DFT results

1. rhombohedral Ga3O3(PO4) [R3m], carriers: holes: HSE06 hybrid DFT smallest principal hole effective mass (HSE06) 2.60 m0, m_h* in the heaviest direction (HSE06) 3.17 m0, assured DOS mass m_d* for holes from HSE06 2.78 m0, HSE06 hole complexity factor 4.5, assured hole complexity factor calculated with the HSE06 hybrid functional 1.6, min[E_VB1(k) − E_VB2(k)] for the top two valence bands near the VBM (HSE06) 0.01 eV
2. monoclinic Cu2CdSnTe3Se [Cm], neutral Se vacancy: r2SCAN+rVV10 M_tot(with vacancy) − M_tot(pristine) 0.00 Bohr magnetons
3. Os2Al3 [I4/mmm], (001) surface: r2SCAN meta-GGA WF 3.22 eV
4. triclinic Pb16Zr12Ti3RuO48 [P1]: HSE06 hybrid DFT calculated band gap 2.10 eV
5. rhombohedral Li6AuSn [R-3m]: r2SCAN+rVV10 formation energy per atom -0.39 eV atom⁻¹
6. cubic HfMnFe4 [F-43m], (331) slab: r2SCAN meta-GGA E_surf 2.45 J/m^2
7. monoclinic YBiMgSe4 [P2/m]: r2SCAN+rVV10 formation energy per atom -1.30 eV atom⁻¹
8. tetragonal MgPd2Cu [I4/mmm], (100) slab: r2SCAN meta-GGA WF 4.31 eV
9. orthorhombic LaCu5In [Pnnm]: r2SCAN meta-GGA bulk modulus K 104 GPa
10. trigonal Nd2CuIn3 [P3m1]: r2SCAN meta-GGA (remark: 4f levels left out) calculated band gap 0.00 eV
11. trigonal Ti3MoIr2 [P-3m1], (01-12) slab: the study of adsorption in HSE06 (starting from r2SCAN's structures) DFT-HSE06 adsorption energy of atomic hydrogen -1.374 eV
12. orthorhombic CdPtRh2O6 [Cmmm]: r2SCAN meta-GGA volumetric mass density 8.84 g/cc, signed distance to the hull of all other phases (positive above) -3 meV per atom, cohesive energy 4.43 eV atom⁻¹, DOS at E_F 0.39 per eV per atom
13. alpha-ThSi2-type LaGe2 [I41/amd]: r2SCAN meta-GGA surface energy for the energetically favored orientation and termination 0.59 J/m^2, Φ (lowest-energy face, lowest-energy termination) 3.57 eV
14. alpha-Sn, spin polarization neglected: r2SCAN+rVV10 bulk modulus K 45 GPa; vs expt.: Sn (Fd-3m): bulk modulus = 42.5 GPa (semiconducting form)
15. orthorhombic YNi4Al [Cmmm]: r2SCAN meta-GGA mean atomic volume 13.8 A^3/atom
16. orthorhombic Zr3GeN [Cmcm], (132) slab: r2SCAN meta-GGA E_surf 2.04 J/m^2
17. monoclinic Li24CrNb7O32 [Cm]: r2SCAN meta-GGA formation energy per atom -2.56 eV atom⁻¹
18. rhombohedral Y3ScO6 [R-3], (21-34) slab: band alignment (HSE06, as a correction to r2SCAN) (remark: about 0.3 eV less on a face of like energy) E_v(InP) − E_v at the HSE06 level 0.66 eV, minimum carrier injection barrier from InP at the lowest-energy surface in HSE06 0.66 eV
19. trigonal YCrTeO6 [P-31c]: r2SCAN+U volumetric mass density 5.48 g/cc, signed distance to the hull of all other phases (positive above) -15 meV per atom
20. rhombohedral La4Sb3S [R-3m], (01-18) slab: r2SCAN meta-GGA (remark: on (01−18), N next to La, H to La and Sb) r2SCAN activation energy for NH3 dissociation from the gas phase 0.57 eV, energy barrier for NH3 dissociation from the molecularly adsorbed state (r²SCAN) 1.43 eV, E_TS for NH3 dissociation in r2SCAN 0.567 eV, NH3 dissociated-state energy with the fragments next to each other (r2SCAN meta-GGA) -0.41 eV
21. orthorhombic Sr2TmGaSe5 [Cmc21]: r2SCAN+rVV10 volumetric mass density 5.67 g/cc, signed distance to the hull of all other phases (positive above) 6 meV per atom
22. orthorhombic Sc2TiN3 [Immm], species: F2: r2SCAN meta-GGA −ΔE_rxn for F2 uptake 8.83 eV per molecule, F2 uptake by weight in the first reaction step 3.2 %
23. monoclinic K4OsO4 [C2/m], (20-1) slab: r2SCAN meta-GGA OH adsorption energy using the regularized-restored SCAN (r²SCAN) functional -0.43 eV, OOH adsorption energy using the regularized-restored SCAN (r²SCAN) functional 2.58 eV, r²SCAN relative adsorption energy ΔΔE_ads(OH − OOH) -3.009 eV
24. SrMg6Ga2 [C2/m]: r2SCAN meta-GGA magnetic moment per atom 0.00 Bohr magnetons per atom